Calculated properties

## yttrium scandium aluminum oxide (YScAl2O6) (R32)
RPBE results
ΔEf: -2.98 eV/atom

## hafnium germanide (Hf3Ge2) (P4/mbm), Nb dopant on a Hf site (Nb_Hf) (4-fold site), 1/18 substitution
SCAN results
density of states N(E) averaged over approximately EF ± 0.4 eV: 0.591 states/eV per atom

## hafnium zirconium tin oxide (Hf2ZrSnO8) (P1)
DFT-PBEsol results
remark: doubtful
hole effective mass mh* harmonically averaged over directions: 2.514 m0

## silver arsenide (Ag3As) (P6_3/mmc)
DFT (r2SCAN) results
density of states N(E) averaged over approximately EF ± 0.2 eV: 0.304 states/eV per atom

## vacancy-ordered double perovskite Rb2WCl6 (Fm-3m)
DFT-PBEsol results
density of states N(E) averaged over approximately EF ± 0.4 eV: 0.803 states/eV per atom

## In2NAs (R3m), (11-20)-oriented surface, t_film = 5.8 Å
DFT-PBEsol results
surface energy σ: 0.55 J/m^2

## Sb4S3Te3 (Cm), atomically thin sheet, 1L nanosheet
vdW-DF-C09 results
remark: doubtful: it includes the strain energy of another functional's geometry
ΔEf: -0.21 eV/atom

## BiInTe3 (C2/m), sheet, 2 layers
DFT (LDA) results
remark: doubtful: the cells may differ in a second way, such as a distortion that only some of them made, so their differences needn't come from the stated change
ionization potential (IP): 5.45 eV